Simulation summary

At the r2SCAN+SOC level, TiW$_2$(1 1 0) surface in C2/m (7.8 Å film) (remark: doubtful: it includes the strain energy of another functional's geometry) shows a specific surface energy of 3.19 J/m^2.

At the PET-OMAD-S (machine-learned potential) level, Mg$_3$Ru$_2$(0 0 1) surface in P4$_1$32 (3.5 Å film) shows a specific surface energy of 1.45 J/m^2.

According to DFT-LDA, Al$_2$Ru(1 1 0) surface in Fm$\bar{3}$m (4.1 Å film) has a specific surface energy of 1.70 J/m^2.

At the GGA-PBE level, face-centered cubic Co(1 1 1) surface (8.1 Å film) shows a specific surface energy of 2.06 J/m^2. Experimentally, Co (Fm-3m) has a mean surface energy of 2.282 J/m² (high temperature, near melting point).

At the GGA-PBE level, L10 NiPt(1 1 0) surface in P4/mmm (7.7 Å film) shows a specific surface energy of 2.04 J/m^2.

According to MACE-MPA-0 (machine-learned potential), the (110) surface of PtNiGeSi in P4mm (9.4 Å film) has a specific surface energy of 0.75 J/m^2.

At the vdW-DF-cx level, GeO$_2$(1 0 0) surface in P4$_3$2$_1$2 (7.5 Å film) shows a specific surface energy of 0.63 J/m^2.

According to GGA-PBEsol, MoPt2-type VNi$_2$(0 0 1) surface (7.5 Å film) has a specific surface energy of 3.05 J/m^2.

According to CHGNet 0.3.0 (machine-learned potential), CuVOTe(1 0 0) surface in P4/nmm (5.4 Å film) has a specific surface energy of 0.56 J/m^2.

At the AM05 level, SrPtSi(0 0 1) surface in P2$_1$3 (13.1 Å film) (remark: doubtful: it includes the strain energy of another functional's geometry) shows a specific surface energy of 1.32 J/m^2.

At the non-SCC DFTB (tight binding) level, α-cristobalite SiO$_2$(1 0 0) surface in P4$_1$2$_1$2 (7.5 Å film) shows a specific surface energy of 0.56 J/m^2. When SiO2 (amorphous) is measured, the mean surface energy is 0.26 J/m² (296 K, total surface energy, anhydrous, heat of solution).

At the SevenNet-l3i5 (machine-learned potential) level, LaYSc$_2$O$_6$(0 1 0) surface in Cm (6.9 Å film) shows a specific surface energy of 1.03 J/m^2.

At the PET-MAD-S 1.6 (machine-learned potential) level, HfMoP$_2$(0 1 0) surface in Imm2 (5.1 Å film) shows a specific surface energy of 2.52 J/m^2.

At the SevenNet-l3i5 (machine-learned potential) level, InBi(1 0 0) surface in P4/nmm (9.9 Å film) shows a specific surface energy of 0.27 J/m^2.

At the EAM (force field) level, the (010) surface of NiAl3 in Pnma (3.7 Å film) shows a specific surface energy of 1.50 J/m^2.

According to GGA-PBE, TlBiSSe(1 0 0) surface in C2/m (22.6 Å film) has a specific surface energy of 0.13 J/m^2.